{"compound": "alpha-quartz SiO2", "space_group": "P3221", "system": "Al on Si's site next to interstitial F, net spin 1 μB at charge +1 and 0 μB at charge 0", "method": "r²SCAN", "remark": "the same atoms are lower as another defect; one charge would lose its carrier to a band; depends on the cell's size", "configuration coordinate displacement ΔQ for the +1/0 transition [amu^½ Å]": 1.08, "maximum atomic displacement between charge states +1 and 0 [Å]": 0.09}
{"compound": "beta-Ga2O3", "space_group": "C2/m", "system": "vacancy–F defect pair (V_{Ga}–F_{O}), Ga site with 4 O neighbours at a mean 1.84 Å and O site with 3 Ga neighbours at a mean 1.91 Å, magnetic moment 2 μ_B at q = 0 and 1 μ_B at q = -1", "method": "HISS", "configuration coordinate displacement ΔQ for the 0/-1 transition [amu^½ Å]": 2.82, "maximum atomic displacement between charge states 0 and -1 [Å]": 0.23}
{"compound": "BN", "space_group": "F-43m", "system": "substitutional Fe impurity at the B site, N↑ − N↓ equivalent to 5 μB at q = 0 and 4 μB at q = -1", "method": "DD-r2SCAN", "configuration coordinate displacement ΔQ for the 0/-1 transition [amu^½ Å]": 0.37, "maximum atomic displacement between charge states 0 and -1 [Å]": 0.03}
{"compound": "diamond (C)", "system": "Ag substitutional, N↑ − N↓ equivalent to 3 μB at q = 0 and 2 μB at q = -1", "method": "HISS", "remark": "the spin is unsure", "configuration coordinate displacement ΔQ for the 0/-1 transition [amu^½ Å]": 0.77, "maximum atomic displacement between charge states 0 and -1 [Å]": 0.06}
{"compound": "polar orthorhombic HfO2", "space_group": "Pca21", "system": "substitutional C impurity at the O site, 4-coordinate O site, mean O–Hf bond length 2.18 Å, spin-only moments 0 μB (charge +4) and 1 μB (charge +3), charge +3 in a higher-lying local minimum", "method": "DD-r2SCAN", "remark": "it has rearranged away from the named sites", "configuration coordinate displacement ΔQ for the +4/+3 transition [amu^½ Å]": 5.78, "maximum atomic displacement between charge states +4 and +3 [Å]": 0.31}
{"compound": "V_In near the In0.5Ga0.5As/InP(001) interface, with the In0.5Ga0.5As pseudomorphic", "system": "5.1 Å deep in In0.5Ga0.5As, measured from interface 1, 4-fold coordinated by As", "method": "HSE06", "remark": "one site in one model; the defect moves or rebonds away from this site; not converged with the cell's size; this method missed its lab check; includes rebonding", "configuration coordinate displacement ΔQ for the +3/+1 transition [amu^½ Å]": 34.5}
{"compound": "zircon-type ZrSiO4", "system": "substitutional P impurity at the Si site, total spin moment of 1 μB in the -2 charge state and 0 μB in the -3 charge state, with a metastable structure in the -2 charge state", "method": "DD-r2SCAN", "remark": "it has rearranged away from the named sites; one charge is never the lowest (negative U)", "configuration coordinate displacement ΔQ for the -2/-3 transition [amu^½ Å]": 3.58, "maximum atomic displacement between charge states -2 and -3 [Å]": 0.42}
{"compound": "corundum (Al2O3)", "system": "substitutional Pb impurity at the Al site, N↑ − N↓ equivalent to 0 μB at q = +1 and 1 μB at q = 0", "method": "HSE06", "configuration coordinate displacement ΔQ for the +1/0 transition [amu^½ Å]": 2.87, "maximum atomic displacement between charge states +1 and 0 [Å]": 0.17}
{"compound": "cubic CaF2", "system": "substitutional La impurity at the Ca site, total spin moment of 1 μB in the 0 charge state and 0 μB in the -1 charge state, with a metastable structure in the 0 charge state", "method": "HSE06", "configuration coordinate displacement ΔQ for the 0/-1 transition [amu^½ Å]": 2.45, "maximum atomic displacement between charge states 0 and -1 [Å]": 0.31}
{"compound": "c-In2O3", "system": "substitutional Te impurity at the O site, N↑ − N↓ equivalent to 1 μB at q = +5 and 0 μB at q = +4", "method": "HSE06", "remark": "one charge is never the lowest (negative U); it has rearranged away from the named sites; an unsure charge correction", "configuration coordinate displacement ΔQ for the +5/+4 transition [amu^½ Å]": 2.84, "maximum atomic displacement between charge states +5 and +4 [Å]": 0.21}
{"compound": "beta-Si3N4", "system": "vacancy–P defect pair (V_{N}–P_{Si}), N site, CN = 3 (Si), d_avg = 1.74 Å, M = 1 μB (q = +1), 0 μB (q = 0)", "method": "r²SCAN", "remark": "one charge is never the lowest (negative U)", "configuration coordinate displacement ΔQ for the +1/0 transition [amu^½ Å]": 1.64, "maximum atomic displacement between charge states +1 and 0 [Å]": 0.17}
{"compound": "O vacancy in the vicinity of the a-SiO2/a-La2O3 interface", "system": "at a depth of 4.6 Å in amorphous SiO2 from interface 2, 2-fold coordinated by Si", "method": "HSE06", "remark": "one site in one model; the defect moves or rebonds away from this site; not converged with the cell's size; an unsure charge correction; this method missed its lab check; includes rebonding", "configuration coordinate displacement ΔQ for the +2/0 transition [amu^½ Å]": 48.6}
{"compound": "GaAs", "system": "substitutional Cu impurity at the Ga site, N↑ − N↓ equivalent to 1 μB at q = -1 and 0 μB at q = -2", "method": "DD-r2SCAN", "configuration coordinate displacement ΔQ for the -1/-2 transition [amu^½ Å]": 1.76, "maximum atomic displacement between charge states -1 and -2 [Å]": 0.06}
{"compound": "GaN", "system": "Fe–B defect pair (Fe_{Ga}–B_{Ga}), N↑ − N↓ equivalent to 5 μB at q = 0 and 4 μB at q = -1", "method": "r²SCAN", "configuration coordinate displacement ΔQ for the 0/-1 transition [amu^½ Å]": 0.98, "maximum atomic displacement between charge states 0 and -1 [Å]": 0.08}
{"compound": "m-ZrO2", "system": "substitutional Tc impurity at the Zr site, N↑ − N↓ equivalent to 3 μB at q = 0 and 2 μB at q = -1", "method": "r²SCAN", "configuration coordinate displacement ΔQ for the 0/-1 transition [amu^½ Å]": 1.20, "maximum atomic displacement between charge states 0 and -1 [Å]": 0.13}
{"compound": "ZnO", "system": "vacancy–Si defect pair (V_{O}–Si_{Zn}), N↑ − N↓ equivalent to 1 μB at q = +3 and 0 μB at q = +2", "method": "HISS", "remark": "one charge is never the lowest (negative U); the pair isn't bound at some charges", "configuration coordinate displacement ΔQ for the +3/+2 transition [amu^½ Å]": 4.88, "maximum atomic displacement between charge states +3 and +2 [Å]": 0.33}
{"compound": "4H-SiC", "system": "H–vacancy defect pair (H_{i}–V_{Si}), at the k site of Si, total magnetic moment 1 μ_B for q = -2 and 0 μ_B for q = -3", "method": "HSE06", "configuration coordinate displacement ΔQ for the -2/-3 transition [amu^½ Å]": 0.75, "maximum atomic displacement between charge states -2 and -3 [Å]": 0.07}
{"compound": "diamond cubic Si", "space_group": "Fd-3m", "system": "Zn on Si's site next to interstitial O, net spin 1 μB at charge -1 and 0 μB at charge -2", "method": "r²SCAN", "remark": "the pair isn't bound at some charges", "configuration coordinate displacement ΔQ for the -1/-2 transition [amu^½ Å]": 4.36, "maximum atomic displacement between charge states -1 and -2 [Å]": 0.85}
{"compound": "InP", "system": "P-on-In antisite, N↑ − N↓ equivalent to 0 μB at q = +2 and 1 μB at q = +1", "method": "DD-r2SCAN", "configuration coordinate displacement ΔQ for the +2/+1 transition [amu^½ Å]": 3.87, "maximum atomic displacement between charge states +2 and +1 [Å]": 0.31}
{"compound": "Hf on Si's site near the interface of monoclinic HfO2(001) on amorphous SiO2", "system": "at a depth of 2.6 Å in amorphous SiO2 from interface 2, 4-fold coordinated by O", "method": "HSE06", "remark": "one site in one model; includes a wider rearrangement of the stack; involves a charge at which the stack's own anions bond to each other; its depth differs with its charge; this method missed its lab check; includes rebonding", "configuration coordinate displacement ΔQ for the +2/0 transition [amu^½ Å]": 29.1}
{"compound": "Zn_Al near the a-Al2O3/a-InGaZn4O7 interface", "system": "at a depth of 5.1 Å in amorphous Al2O3 from interface 2, 5-fold coordinated by O", "method": "HSE06", "remark": "one site in one model; a metastable level; includes a wider rearrangement of the stack; involves a charge at which the stack's own anions bond to each other; not converged with the cell's size; this method missed its lab check; includes rebonding", "configuration coordinate displacement ΔQ for the +1/0 transition [amu^½ Å]": 11.4}
{"compound": "interstitial H near the interface of ZrO2/SiO2 on Si(001)", "system": "within amorphous SiO2, 2.7 Å from interface 3 (second SiO2/ZrO2 boundary), bonding to 1 O for Q = +1 and to 1 Si for Q = -1", "method": "HSE06", "remark": "one site in one model; not converged with the cell's size; this method missed its lab check; includes rebonding", "configuration coordinate displacement ΔQ for the +1/-1 transition [amu^½ Å]": 20.2}
{"compound": "AlN", "system": "substitutional Os impurity at the Al site, N↑ − N↓ equivalent to 1 μB at q = +2 and 0 μB at q = +1", "method": "DD-r2SCAN", "configuration coordinate displacement ΔQ for the +2/+1 transition [amu^½ Å]": 1.49, "maximum atomic displacement between charge states +2 and +1 [Å]": 0.09}
{"compound": "O interstitial defect near the Al2O3–GaN(0001) interface", "system": "2.2 Å into the GaN from interface 1, the Ga face, (0001), of GaN against Al2O3, bonded to 4 Ga at charge +2, bonded to 3 Ga at charge -2", "method": "HSE06", "remark": "one site in one model; not converged with the cell's size; this method missed its lab check; includes rebonding", "configuration coordinate displacement ΔQ for the 0/-2 transition [amu^½ Å]": 10.3}
{"compound": "InGaZnO4", "space_group": "P2/m", "system": "vacancy–Ga defect pair (V_{Zn}–Ga_{Zn}), ordered cations, spin moment of 1 μB in the 0 charge state and 0 μB in the -1 charge state", "method": "DD-r2SCAN", "remark": "one charge is never the lowest (negative U)", "configuration coordinate displacement ΔQ for the 0/-1 transition [amu^½ Å]": 2.78, "maximum atomic displacement between charge states 0 and -1 [Å]": 0.12}
{"compound": "GaP", "system": "substitutional Os impurity at the Ga site, N↑ − N↓ equivalent to 1 μB at q = 0 and 2 μB at q = -1", "method": "HSE06", "remark": "the spin is unsure", "configuration coordinate displacement ΔQ for the 0/-1 transition [amu^½ Å]": 2.16, "maximum atomic displacement between charge states 0 and -1 [Å]": 0.10}
{"compound": "C-type Y2O3", "system": "vacancy on the Y sublattice, 6-coordinate Y site, mean Y–O bond length 2.28 Å, spin-only moments 0 μB (charge -1) and 1 μB (charge -2), charge -1 in a higher-lying local minimum", "method": "r²SCAN", "remark": "one charge is never the lowest (negative U); a lower electronic state was found", "configuration coordinate displacement ΔQ for the -1/-2 transition [amu^½ Å]": 1.95, "maximum atomic displacement between charge states -1 and -2 [Å]": 0.10}
{"compound": "HfZrO4", "space_group": "Pc", "system": "substitutional Si impurity at the Hf site, N↑ − N↓ equivalent to 1 μB at q = +1 and 0 μB at q = 0", "method": "HISS", "remark": "it has rearranged away from the named sites", "configuration coordinate displacement ΔQ for the +1/0 transition [amu^½ Å]": 3.60, "maximum atomic displacement between charge states +1 and 0 [Å]": 0.35}
{"compound": "interstitial H near the interface of HfO2 on In-terminated InAs(001)", "system": "4.7 Å into the amorphous HfO2 from interface 2, the lower cation-terminated (001) face of InAs against HfO2, bonded to 1 O at charge +1, bonded to 2 Hf at charge -1", "method": "HSE06", "remark": "one site in one model; one charge is only metastable; this method missed its lab check; includes rebonding", "configuration coordinate displacement ΔQ for the +1/-1 transition [amu^½ Å]": 14.6}
{"compound": "P on Si's site near the interface of SiO2 on Si(001) (model 3)", "system": "1.5 Å into the amorphous SiO2 from interface 2, at a site bonded to 4 O", "method": "HSE06", "remark": "one site in one model; one charge is only metastable; includes a wider rearrangement of the stack; not converged with the cell's size; this method missed its lab check; includes rebonding", "configuration coordinate displacement ΔQ for the +1/-1 transition [amu^½ Å]": 15.5}
{"compound": "anatase TiO2", "space_group": "I41/amd", "system": "Ni on Ti's site, net spin 1 μB at charge +1 and 0 μB at charge 0", "method": "DD-r2SCAN", "remark": "the same atoms are lower as another defect", "configuration coordinate displacement ΔQ for the +1/0 transition [amu^½ Å]": 2.57, "maximum atomic displacement between charge states +1 and 0 [Å]": 0.28}
{"compound": "zincblende ZnS", "system": "substitutional Au impurity at the Zn site, N↑ − N↓ equivalent to 1 μB at q = 0 and 0 μB at q = -1", "method": "HISS", "configuration coordinate displacement ΔQ for the 0/-1 transition [amu^½ Å]": 3.83, "maximum atomic displacement between charge states 0 and -1 [Å]": 0.20}